Crystal, System, Method, Remark, Result
"substrate-free ZrO2 film with a thickness of 8 cation layers, cut parallel to the (011) plane of the polar Pca21 crystal", "polar direction [001], 1×2 periodicity, OH⁻/H⁺ adsorbed on the positive/negative surface, 1 of each ion per 76 Å² cell", r2SCAN on r2SCAN+rVV10 geometries, not checked against measurements; includes the effect of the field from its faces' net charge; the bare film is only metastable, "H2O uptake energy of the bare film, normalised to the number of charge pairs placed on its faces (negative if favourable) -3.264 eV"
"substrate-free Hf0.5Zr0.5O2 film with a thickness of 8 cation layers, cut parallel to the (011) plane of the polar Pca21 crystal", "c polar axis, Hf and Zr ordered in alternate planes, 1 O²⁻ adions on the positive face and 1 O²⁻ vacancies on the negative face per 37 Å² cell", one-shot HSE06 on r2SCAN+rVV10 orbitals and geometries, not checked against measurements; includes the effect of the field from its faces' net charge; the bare film is only metastable; it may have no barrier to the lower form; only metastable, per-pair energy of adding charges to the surfaces of the bare film (negative means energetically favourable) 0.205 eV